Calculated properties

An Os-on-Al substitution in sapphire (alumina) (charge 0, spin 1/2, about C3 symmetry, nucleus: O with 4 Al at 1.84 to 1.98 Å, 3.85 Å from the atom with the most spin, mean of 3 alike) was studied in PBEsol on HSE06 geometries, where its isotropic hyperfine parameter a for ¹⁷O equals -1.76 MHz, its A_dip(¹⁷O) (A∥ = A_iso + 2A_dip) equals -0.49 MHz, its quadrupolar coupling constant χ of oxygen-17 equals 2.13 MHz and its spin density integrated over the atom's Voronoi cell equals 0.002 electrons.